First-principles data

compound, symmetry, functional, remark, net spin moment [μ_B/atom]
ZrAl8C7 (zirconium aluminum carbide), R-3m, DFT-HSE06, -, 0.00
Li2ZnSnTe4 (lithium zinc tin telluride), I-4, r2SCAN+rVV10, -, 0.00
ZnHfN2 (zinc hafnium nitride), Pna2_1, DFT-HSE06, -, 0.00
Ba6Gd2Mo3O18 (barium gadolinium molybdenum oxide), R-3, DFT-r2SCAN, the magnetic order is undecided, 0.48
LaYGa2O6, R3, DFT-r2SCAN, -, 0.00
CrTiNbO6, P312, DFT-r2SCAN, -, 0.00
intermetallic HfTa2, P-3m1, r2SCAN+D4, -, 0.00
Pb2CrVO7F, P2_1, r2SCAN+U, -, 0.00